First-principles data

## Cu2 La1 Zn9(110) slab [I41/amd, No. 141], slab: large
RPBE results
DFT (RPBE) adsorption energy for H*: -0.17 eV

## low-temperature Mn4Al11(001) slab
RPBE results
DFT (RPBE) adsorption energy for H*: -0.32 eV

## Ge2 Mn1 Ni3(010) slab [P21/m, No. 11], slab: large
RPBE results
DFT (RPBE) adsorption energy for H*: -0.40 eV
DFT (RPBE) adsorption energy for Cl*: -1.31 eV
RPBE adsorption energy of H relative to that of Cl: 0.91 eV

## Cu2 Li1 S2(0001) slab [P-3m1, No. 164]
RPBE results
DFT (RPBE) adsorption energy for H*: 0.05 eV
DFT (RPBE) adsorption energy for Cl*: 0.74 eV
RPBE adsorption energy of H relative to that of Cl: -0.69 eV

## Pt6 Si5(100) slab [P21/m, No. 11]
RPBE results
DFT (RPBE) adsorption energy for H*: -0.725 eV
adsorption energy of CO calculated with the RPBE functional: -1.15 eV
RPBE-calculated ΔE_ads(H) − ΔE_ads(CO): 0.43 eV

## Cu1 Er2 Ga1(102) slab [P4/mmm, No. 123]
RPBE results
DFT (RPBE) adsorption energy for H*: -0.58 eV

## C2 Se1 U2(01-11) slab [P-3m1, No. 164], slab: large
RPBE results
DFT (RPBE) adsorption energy for H*: -0.34 eV
adsorption energy of CH3 calculated with the RPBE functional: 0.47 eV
RPBE-calculated ΔE_ads(H) − ΔE_ads(CH3): -0.81 eV

## Hf5 N2 [C2/c, No. 15]
RPBE results
DFT (RPBE) adsorption energy for H*: -1.11 eV

## Cd1 Cs2 Pd2(0001) slab [R-3m, No. 166]
RPBE results
DFT (RPBE) adsorption energy for H*: 0.13 eV
DFT (RPBE) adsorption energy for S*: -1.103 eV
RPBE adsorption energy of H relative to that of S: 1.23 eV

## P3 Pd2 Sr3(010) slab [Cmcm, No. 63]
RPBE results
DFT (RPBE) adsorption energy for H*: -0.308 eV
adsorption energy of CO calculated with the RPBE functional: -0.77 eV
RPBE-calculated ΔE_ads(H) − ΔE_ads(CO): 0.46 eV

## Be2 S3 Zn1(010) slab [Fdd2, No. 43]
RPBE results
DFT (RPBE) adsorption energy for H*: 1.79 eV

## inverse perovskite Ti3InN(100) slab
RPBE results
DFT (RPBE) adsorption energy for H*: -0.52 eV

## Ac1 Ga4 Ir2(101) slab [Pnma, No. 62]
RPBE results
DFT (RPBE) adsorption energy for H*: -0.552 eV
adsorption energy of CO calculated with the RPBE functional: -1.76 eV
RPBE-calculated ΔE_ads(H) − ΔE_ads(CO): 1.21 eV

## Au1 H2 Pt2(114) slab [I4/mmm, No. 139]
RPBE results
DFT (RPBE) adsorption energy for H*: -0.08 eV

## Hf3 Se1(010) slab [Cmcm, No. 63]
RPBE results
DFT (RPBE) adsorption energy for H*: -1.05 eV

## Cu1 Sc3(031) slab [Pnma, No. 62]
RPBE results
DFT (RPBE) adsorption energy for H*: -1.11 eV